Computed values

Mn2C in Pnnm, spins up-up-down-down
functional: LDA
remark: doubtful
V/N: 9 Å³/atom

Ti2TaSn in P42/mmc, -2% biaxial strain in the (001) plane
functional: r2SCAN+SOC
V/N: 18 Å³/atom

ordered ZnSe₀.₆₂₅S₀.₁₂₅Te₀.₂₅ in F222
functional: PET-MAD-S 1.6 (machine-learned potential)
V/N: 20 Å³/atom

Pr2ZnSi in P4/mmm
functional: HSE06
V/N: 24 Å³/atom

CdGeCl₆ in R3̄
functional: HSE06
V/N: 24 Å³/atom

In2MnZnF6 in Fm-3m
functional: PBEsol+U
V/N: 15 Å³/atom

Y₂Cu₂Cd in Immm
functional: PET-OMat-S (machine-learned potential)
V/N: 21 Å³/atom

CuSn3O4 in I4mm
functional: rVV10
remark: not the ground state
V/N: 18 Å³/atom